First-principles data

Calculations on tetragonal ScW (No. 129) with r2SCAN+SOC yield a density of states within about 0.2 eV of the Fermi level of 0.759 states/eV per atom and a mean Fermi velocity of 3.286 10⁵ m/s.
Calculations on triclinic Ti2Ta4Nb (No. 2) with HSE06 yield a density of states within about 0.2 eV of the Fermi level of 1.010 states/eV per atom.
Calculations on the (010) orthorhombic TaV4Ga3 surface (No. 71) (10.3 Å film) with r2SCAN yield a density of states within about 0.2 eV of the Fermi level of 0.833 states/eV per atom.
Calculations on a (001) thin film of ZrIr2Si (about 10 Å thick (on the ordered crystal's own axes), with Co for the outermost Ir) with MS-PBEl yield a density of states within about 0.2 eV of the Fermi level of 0.535 states/eV per atom, a spin polarisation near the Fermi level of -28.22 % and a largest spin moment on one atom of 1.178 μB.
With HSE06, we obtain for the (110) surface of BaSrPdAg (F-43m) (8.1 Å film) a density of states within about 0.2 eV of the Fermi level of 0.519 states/eV per atom.
Calculations on the (101) tetragonal LaPd4In2 surface (No. 139) (13.1 Å film) with r2SCAN+SOC yield a density of states within about 0.2 eV of the Fermi level of 0.452 states/eV per atom.
With PBEsol, we obtain for the (10-10) hexagonal Ca6PdBi2 surface (No. 189) (14.5 Å film) a density of states within about 0.2 eV of the Fermi level of 0.603 states/eV per atom.
Calculations on the (100) surface of Ag3Sn (Imm2) (7.8 Å film) with PBEsol yield a density of states within about 0.2 eV of the Fermi level of 0.358 states/eV per atom.
With WC, we obtain for the (001) tetragonal HfTiGe surface (No. 139) (22.1 Å film) a density of states within about 0.2 eV of the Fermi level of 0.951 states/eV per atom.
Calculations on a (001) thin film of VP4 (about 8 Å thick) with BLYP (remark: doubtful: this method may have relaxed the cell to another structure than the given one) yield a density of states within about 0.2 eV of the Fermi level of 0.580 states/eV per atom.
Calculations on the (010) orthorhombic MnNi5 surface (No. 65) (5.2 Å film) with LDA yield a density of states within about 0.2 eV of the Fermi level of 1.548 states/eV per atom, a spin polarisation near the Fermi level of 0.24 % and a largest spin moment on one atom of 2.403 μB.
With r2SCAN+SOC, we obtain for the (10-11) monoclinic MgZr2 surface (No. 12) (10.9 Å film) a density of states within about 0.2 eV of the Fermi level of 0.926 states/eV per atom.
Calculations on the (100) surface of Ti2BN (Cmcm) (6.2 Å film) with HSE06 yield a density of states within about 0.2 eV of the Fermi level of 0.370 states/eV per atom.
Calculations on the (110) tetragonal WMoPt4 surface (No. 123) (3.9 Å film) with HISS+SOC yield a density of states within about 0.2 eV of the Fermi level of 0.682 states/eV per atom.
Calculations on the (100) tetragonal ScZrBi surface (No. 129) (10.6 Å film) with PBEsol yield a density of states within about 0.2 eV of the Fermi level of 1.162 states/eV per atom.
With PBEsol, we obtain for tetragonal V8Ni (No. 139) a density of states within about 0.2 eV of the Fermi level of 1.012 states/eV per atom, a shear modulus (Hill average) of 61.16 GPa, a Young's modulus (Hill average) of 166.8 GPa, an elastic constant C11 of 313.1 GPa, an elastic constant C12 of 155.0 GPa and an elastic constant C13 of 148.5 GPa.
Calculations on the (10-10) surface of Sc3FeIn3Ge2 (P-62m) (6.1 Å film) with PBEsol yield a density of states within about 0.2 eV of the Fermi level of 0.602 states/eV per atom, a spin polarisation near the Fermi level of -23.13 % and a largest spin moment on one atom of 1.891 μB.
Calculations on a (100) film of TaRu2Ge (about 8 Å thick (on the ordered crystal's own axes), with Os for the outermost Ru) with HSE12 yield a density of states within about 0.2 eV of the Fermi level of 0.426 states/eV per atom.
Calculations on the (11-20) rhombohedral V2AlC surface (No. 160) (8.6 Å film) with LDA yield a density of states within about 0.2 eV of the Fermi level of 0.712 states/eV per atom.
With HSE06, we obtain for the (001) tetragonal CoPt2 surface (No. 141) (5.7 Å film) a density of states within about 0.2 eV of the Fermi level of 0.584 states/eV per atom, a spin polarisation near the Fermi level of -29.01 % and a largest spin moment on one atom of 2.632 μB.
Calculations on a (10-11) thin film of MgAg3Ga3 (about 13 Å thick (on the ordered crystal's own axes)) with WC (remark: doubtful) yield a density of states within about 0.2 eV of the Fermi level of 0.266 states/eV per atom.
With HSEsol, we obtain for the (0001) hexagonal AuAl surface (No. 193) (9.5 Å film) a density of states within about 0.2 eV of the Fermi level of 0.253 states/eV per atom.
Calculations on the (10-10) surface of Ti3MoAl2 (P-3m1) (11.6 Å film) with r2SCAN+rVV10+SOC yield a density of states within about 0.2 eV of the Fermi level of 0.648 states/eV per atom.
Calculations on a (10-10) thin film of Mg3Ir2PdIn3 (about 13 Å thick (on the ordered crystal's own axes), with Ga for the outermost In) with SOGGA yield a density of states within about 0.2 eV of the Fermi level of 0.397 states/eV per atom.
Calculations on the (010) orthorhombic PuNiC2 surface (No. 38) (4.5 Å film) with rVV10 yield a density of states within about 0.2 eV of the Fermi level of 1.685 states/eV per atom, a spin polarisation near the Fermi level of 74.24 % and a largest spin moment on one atom of 4.709 μB.
With r2SCAN, we obtain for a (001) thin film of Sc2GaSn3 (about 8 Å thick (on the ordered crystal's own axes)) (remark: doubtful) a density of states within about 0.2 eV of the Fermi level of 0.666 states/eV per atom.
Calculations on the (10-10) hexagonal BaCu2Al surface (No. 194) (11.1 Å film) with r2SCAN+SOC (remark: doubtful) yield a density of states within about 0.2 eV of the Fermi level of 0.448 states/eV per atom.
Calculations on the (10-10) surface of W6Ag (R-3) (10.3 Å film) with r2SCAN yield a density of states within about 0.2 eV of the Fermi level of 0.672 states/eV per atom.
Calculations on the (010) surface of CoAsS (Pmn21) (4.5 Å film) with r2SCAN yield a density of states within about 0.2 eV of the Fermi level of 0.509 states/eV per atom.
With PBEsol, we obtain for the (11-20) rhombohedral RhTeS2 surface (No. 166) (7.1 Å film) a density of states within about 0.2 eV of the Fermi level of 0.360 states/eV per atom.
Calculations on the (110) tetragonal Y4NbN5 surface (No. 79) (15.8 Å film) with LDA yield a density of states within about 0.2 eV of the Fermi level of 0.334 states/eV per atom.
With r2SCAN, we obtain for a (001) thin film of TiPd2 (about 9 Å thick, with Au for the outermost Pd) a density of states within about 0.2 eV of the Fermi level of 0.881 states/eV per atom.